Calculations on HNiPr₂/Cu(111), clean surface (associative (non-dissociative) adsorption at 1.14 nm⁻²) with r2SCAN+rVV10 (remark: this method missed its lab check) yield an adsorption energy E_ads (negative = exothermic) of -1.09 eV.
Calculations on Cl_Zr in free-standing monolayer β-ZrNCl with r2SCAN+rVV10 (remark: the same atoms are lower as another defect; not checked against measurements) yield a formation energy when neutral (from Cl2 gas and hcp Zr) of 11.31 eV.
Calculations on the Σ5 (210)[001] symmetric tilt grain boundary in CsCl-type RuAl with PBEsol + Landauer transport (remark: the same calculation in r2SCAN missed its lab check on pure metals' clean boundaries) yield a specific resistance (resistance × area) of 1.70 fΩ m², a mean electron reflectance of 69.5 % and a Landauer conductance per unit cross-sectional area of 0.4080 ×10¹⁵ S/m².
Calculations on Rh(CH₂CHCH₂)* → Rh* + CH₂CHCH₂* on the Rh(111) surface with r2SCAN+rVV10//rev-vdW-DF2 (remark: this method puts whole depositions too far uphill; the slab's lower magnetic state isn't used) yield a ΔEr (each adsorbed species calculated separately) of 0.10 eV.
Calculations on N on Si's site in diamond cubic Si (space group Fd-3m) (in its lowest form at each charge) with hybrid DFT (HSE06) yield a P_min (q = -1, EF at VBM), lowest principal value of the elastic dipole tensor Pij (P > 0 for expansion) of -20.5 eV, a middle of the three eigenvalues of the elastic dipole P, charge state q = -1, Fermi level pinned at the VBM, P > 0 for expansion of -20.5 eV and a largest principal value of the elastic dipole tensor in charge state -1 with the Fermi level at the VBM (positive for lattice expansion) of 0.8 eV.
With transition-state theory on rev-vdW-DF2//r2SCAN+rVV10, we obtain for the reaction BuPO3H2 → C4H10O3P* + H* (by C-H scission; BuPO3H2 = butylphosphonic acid) on clean Co(0001) surface (1.47 nm² slab cell, gas phase at 10 Pa) (remark: this method missed its lab check on sticking probabilities; assumes that the H is carried off; with estimated vibrations) a lg(r_net / s⁻¹) per site, competing pathways excluded, T = 150 °C of 3.5, a lg(r_net / s⁻¹) per site, competing pathways excluded, T = 250 °C of 2.5, a lg(r_net / s⁻¹) per site, competing pathways excluded, T = 350 °C of 1.8 and a lg(r_net / s⁻¹) per site, competing pathways excluded, T = 450 °C of 1.4.
With r2SCAN+rVV10 on rescaled rev-vdW-DF2 geometries, we obtain for Ge in place of one Al atom 2.7 Å below the Al-terminated γ-TiAl(110) surface (indices of the four-atom cell) (remark: the same calculation in rev-vdW-DF2 missed its lab check on pure metals; the slab may have a lower magnetic state) an energy to replace one aluminum atom with germanium using the elemental solids as reservoirs of -0.22 eV and an energy change on moving the impurity to this site from an equivalent site 5.5 Å below the surface of 0.08 eV.
Calculations on gaseous Ru(CO)3(thf) (name: tricarbonyl(tetrahydrofuran)ruthenium) with ωB97X-D3(BJ) yield a zero point energy (ZPE) of 3.946 eV.